Simulation summary

amorphous Si3N4 with 4.3 NH2 and 4.3 NH per nm², reaction N-H* + IMe → N* and (IMe·H)* (IMe = 1,3-dimethylimidazol-2-ylidene), 1.16 nm² cell
functional: r²SCAN+rVV10
remark: not checked against measurements; its edge-sharing tetrahedra may be unusually reactive; one patch of a glass that a learned potential made; the slab has a lower form
reaction energy from the separated reactants to the adsorbed products: -0.59 eV

the reaction CH2C* → CH2* + C* on Ru(10-11)
functional: RPBE//rev-vdW-DF2
remark: not checked against measurements
reaction energy at infinite separation of the adsorbed species: -0.33 eV

reaction of adsorbed AlH(CH3)2Cl with adsorbed TiCl3 to give adsorbed Ti(CH3)Cl3 and adsorbed AlH(CH3)Cl on Al-terminated γ-TiAl(110)
functional: rev-vdW-DF2
remark: this method puts whole depositions too far uphill; a bond is so stretched that an adsorbate may be little more than its pieces
reaction energy at infinite separation of the adsorbed species: -0.42 eV

elementary step CH3NH2* + * → CH3* + NH2* on Si-terminated TiSi2(111) in the C54 phase
functional: RPBE//rev-vdW-DF2
remark: not checked against measurements
reaction energy at infinite separation of the adsorbed species: -0.60 eV

the reaction Co(iPr-amd)* + H* → Co* + HiPr-amd* on Co/Si-terminated CoSi(100), HiPr-amd: N,N'-diisopropylacetamidine, iPr-amd: N,N'-diisopropylacetamidinate
functional: rev-vdW-DF2
remark: this method puts whole depositions too far uphill
reaction energy at infinite separation of the adsorbed species: 0.68 eV

Cl-transfer step from adsorbed SiHCl to the Cu(111) surface, SiHCl* → SiH* + Cl*
functional: optB88-vdW//rev-vdW-DF2
remark: not checked against measurements
reaction energy at infinite separation of the adsorbed species: -0.02 eV

pristine Mo(110), reaction Al(iBu)3 → C12H26Al* + H* (by C-H scission; Al(iBu)3 = triisobutylaluminium), A = 1.54 nm² per cell
functional: optB88-vdW//r²SCAN+rVV10
remark: not checked against measurements
reaction energy before product desorption, relative to the separated reactants, with the surface annealed: -2.85 eV

amorphous SiO2 with 4.1 OH per 100 Å² of surface, reaction [C4H10O2Si]H* + Hf(NMe2)4 → [C4H10O2Si]Hf(NMe2)3* + HNMe2 (Hf(NMe2)4 = tetrakis(dimethylamido)hafnium) at a full inhibitor layer of butyltrihydroxysilane (bound by Si(nBu)(OH)3 + H* → SiC4H11O2* + H2O; 2.8 per nm²), less one molecule per cell,, A = 1.45 nm² per cell
functional: optB88-vdW//r²SCAN+rVV10
remark: not checked against measurements; one patch of a glass that a learned potential made; the slab has a lower form
reaction energy from the separated reactants to the adsorbed products: -2.80 eV
ΔE_rxn (separated reactants → separated products): -1.62 eV

bare TiN(100) surface, reaction [C4H10N]* + MoCl5 → Cl* + [C4H10N]MoCl4 at a full inhibitor layer of butylamine (bound by BuNH2 → C4H10N* + ½ H2; 5.6 per nm²), A = 1.78 nm² per cell
functional: optB88-vdW//r²SCAN+rVV10
remark: not checked against measurements; the separated products may be too high
ΔE_rxn (separated reactants → separated products): -0.87 eV

transformation of surface-bound Ta(NH2)F5 into surface-bound Ta(HF)(NH)F4 on the nitrogen-terminated (10-11) face of epsilon-TaN
functional: RPBE//rev-vdW-DF2
remark: this method puts whole depositions too far uphill; a bond is so stretched that an adsorbate may be little more than its pieces
reaction energy at infinite separation of the adsorbed species: 0.15 eV

CH3C(C)CH(ads) → CH3CC(ads) + CH(ads) on mixed-terminated (Al/Ni) NiAl(110)
functional: optB88-vdW//rev-vdW-DF2
remark: not checked against measurements
reaction energy at infinite separation of the adsorbed species: 0.16 eV

otherwise hydrogen-terminated Si(001) 2x1 surface with non-rebonded SB-type steps, reaction SiH3* + H* → SiH2* + H2(g) (elimination from an adsorbed fragment; the group's H leaves with the other site's H) at two neighbouring atoms of a step's edge (Si-SiH3 and Si-H), A = 4.73 nm² per surface cell
functional: RPBE//r²SCAN+rVV10
remark: not checked against measurements
reaction energy to the separated products at the best site found: 0.92 eV

CH2CHCCH_ads → CH2CHCC_ads + H_ads on aluminum-terminated Al3Ta(110)
functional: r²SCAN+rVV10//rev-vdW-DF2
remark: not checked against measurements
reaction energy at infinite separation of the adsorbed species: 0.30 eV

Ir(111) with 3.9 F per nm² on its terrace, etch step *IrF4 + *F → IrF5(g) (the Ir is an adatom, and takes F from the terrace), 1.02 nm² cell
functional: RPBE//r²SCAN+rVV10
remark: not checked against measurements; the open-shell product is less sure
energy of reaction with the products at infinite separation: 1.79 eV
desorption energy of the volatile product: 1.60 eV
desorption energy of the gaseous product from its lowest adsorbed form found: 1.58 eV

the reaction COOH* → CO* + OH* on Pt(111)
functional: optB88-vdW//rev-vdW-DF2
remark: not checked against measurements
reaction energy at infinite separation of the adsorbed species: 0.14 eV

loss of one H atom from adsorbed AlH(CH3) to the Al/Ir-terminated IrAl(110) surface, leaving Al(CH3)* and H*
functional: optB88-vdW//rev-vdW-DF2
remark: this method puts whole depositions too far uphill; a bond is so stretched that an adsorbate may be little more than its pieces
reaction energy at infinite separation of the adsorbed species: -0.09 eV